1. splitting of CH2NC* into co-products CH2* and CN* on the (110) face of molybdenum: rev-vdW-DF2 (remark: this method missed its lab check) forward activation barrier from the adsorbed reactant 0.66 eV
2. alpha-Al2O3 (R-3c, rhombohedral), S incorporated on the O sublattice, total magnetic moment 1 μB for q = +5 and 0 μB for q = +4: DD-r²SCAN (remark: it has rearranged away from the named sites; an unsure charge correction; such values missed their lab check) Eem for electron capture at q = +5 (vertical, if radiative) 6.51 eV, vertical absorption energy for exciting an electron from the defect at charge +4 to the conduction band 9.72 eV, Eem^vert (h⁺ capture, initial q = +4) 0.42 eV, optical ionization energy (vertical) for hole detrapping from charge +5 3.64 eV
3. 3C-GaP, Na incorporated on the Ga sublattice, charge state -2, free-carrier scattering neglected: HSE06 (partly with r²SCAN force constants) + T-matrix and Boltzmann transport (remark: the same calculation in r2SCAN missed its lab check on dopants that give free carriers; the defect's scattering is probably a little low) κL at 300 K with 1 × 10¹⁷ defects/cm³ 112 W/(m·K), lattice thermal conductivity κL (300 K, 1e18 defects/cm³) 103 W/(m·K), κL at 300 K with 1 × 10¹⁹ defects/cm³ 71.3 W/(m·K), lattice thermal conductivity at 300 K for a defect concentration of 1 × 10²⁰ cm⁻³ 35.9 W/(m·K), lattice thermal conductivity κL (300 K, 1e21 defects/cm³) 14.1 W/(m·K)
4. oxygen interstitial near the heterointerface of an amorphous HfO2 film on amorphous In3GaZn2O8, a-HfO2 side, 2.8 Å from interface 1, nearest neighbors 3 Hf and 1 O (q = +2), 3 Hf (q = -2): HISS (remark: one site in one model; includes a wider rearrangement of the stack; the defect moves or rebonds away from this site; the same calculation in HSE06 missed its lab check) thermodynamic transition level ε(0/-2) relative to the valence band maximum of amorphous In3GaZn2O8 1.58 eV
5. the aqueous cleavage of the Si-O bond of Si(CH3)3-OSiH3 (a cluster model of a low-k organosilicate) by OH⁻, 3 further explicit waters, etchant at 1 mol/L, associative path: ωB97M-V/C-PCM//B3LYP-D4 (remark: this method missed its lab check) Gibbs energy of activation at 25 °C taken as the largest increase from the reactants or any preceding minimum 69.5 kJ/mol, log10 of the Eyring rate constant per bond (s⁻¹) at 25 °C and 1 M etchant 0.6
6. otherwise H-saturated Ge(110) surface, band of the rock of PH2 bonded to Ge (one mode per cell) at the reacting site after the step PH3(g) → PH2* + H* (at two bonded surface atoms (bare Ge and bare Ge)), A_cell = 1.4 nm²: r²SCAN+rVV10 (remark: not checked against measurements; this method's intensities are noisy on Si and Ge, and weak ones by twofold or more; the product may have lower forms) infrared intensity per cell for polarization perpendicular to the surface 0.0 km/mol
7. Pt_Co in FM Co(0001) (site depth 4.0 Å): RPBE on rescaled rev-vdW-DF2 geometries (remark: the same calculation in rev-vdW-DF2 missed its lab check on pure metals) Pt-for-Co substitutional energy E_subst (reference states: pure solid Pt, pure ferromagnetic solid Co) -0.19 eV
8. tetragonal (P42/nmc) ZrO2 with Ti on 6.25% of the cation sites, clamped to the polar phase's (111) plane at +1% biaxial strain, in its own lowest orientation, one quasi-random Zr30Ti2O64 cell: HSE06 on r²SCAN+rVV10 geometries (remark: not checked against measurements) computed band gap (counting any defect levels) 5.10 eV
9. silicon nitride wet-etch step in which water, aided by H2SO4, cleaves the Si-N bond of the model cluster Si(NH2)3-NHSiH3 in aqueous solution, 3 extra explicit H2O, [preassociated etchant] = 1 M, associative mechanism: ωB97M-V/SMD//B3LYP-D4 (remark: this method missed its lab check) electronic energy of the adduct (third intermediate) referenced to the infinitely separated reactants -184.9 kJ/mol, electronic energy of the fourth transition state relative to the separated reactants (Si-O forms) -153.1 kJ/mol, E(adduct INT4) − E(separated reactants) -188.3 kJ/mol, electronic energy of the fifth transition state relative to the separated reactants (H transfer) -188.9 kJ/mol, electronic energy of the fifth intermediate (adduct) relative to the separated reactants -195.6 kJ/mol, electronic energy of the sixth intermediate relative to the separated reactants (adduct) -228.1 kJ/mol
10. low-density amorphous InGaZnO4 (5.53 g/cm³), O atom (bonded to 1 In, 1 Ga and 1 Zn; 3.10 Å from the defect) at interstitial H (charge +1; as a hydroxyl; nearest metals Zn at 2.5 Å, Zn at 2.5 Å, In at 2.8 Å, Zn at 3.4 Å and In at 3.5 Å): HSE06 on r²SCAN geometries (remark: such values missed their lab check; a learned potential made the glass) oxygen-17 quadrupolar coupling C_Q 4.87 MHz
11. gaseous MoO3: PBE0-D3(BJ) permanent electric dipole moment 4.78 D, highest occupied molecular orbital (HOMO) energy -9.13 eV, computed HOMO-LUMO separation 4.44 eV, ZPE 23.6 kJ/mol, standard entropy S° at 298 K 284 J/(mol K), harmonic ν̃ of the most intense IR band 989 cm⁻¹
12. O vacancy near the interface of amorphous HfO2 on single-layer WSe2, 2.5 Å into the amorphous HfO2 from interface 1, total charge +1, reaction: H in the O vacancy → the vacancy + H on a nearby anion: HSE06+D3(BJ) (remark: one path at one site in one model; not checked against measurements) activation energy of the forward reaction 2.23 eV, ETS − EFS 0.22 eV, EFS − EIS 2.01 eV
13. rearranged form of amorphous SiO2 with OH, recoil ejection of H from the surface, T = 0 K, cell area A = 1.45 nm², outward recoil ⊥ surface, outermost H bound to 1 surface O: r2SCAN (remark: not checked against measurements; a learned potential made the glass) neutral H removal energy at frozen geometry 5.48 eV
14. polar orthorhombic HfO2 (space group 29) with cation-site Pb at 3.12% and compensating O vacancies on 1.56% of the O sublattice, unstressed, disorder represented by a single Hf31PbO63 quasirandom cell: r²SCAN+rVV10 volume/cation 33.28 Å3, average anion off-centering along the polar direction, relative to the fluorite sites 0.285 Å
15. gaseous ZrOI2⁺, doublet, cation of: diiodooxozirconium: ωB97X-D3(BJ) zero-point energy 0.116 eV
16. free pair of neutral potassium and niobium atoms, spin-polarized (unrestricted), lowest state found: scalar-relativistic ωB97M-V (remark: unlike r2SCAN's) twice the total spin projection (2S_z) at 0.3 Å 4, twice the total spin projection (2S_z) at 0.35 Å 2, twice the total spin projection (2S_z) at 0.6 Å 0.00, twice the total spin projection (2S_z) at 0.8 Å 0.00, twice the total spin projection (2S_z) at 2 Å 4, twice the total spin projection (2S_z) at 2.2 Å 4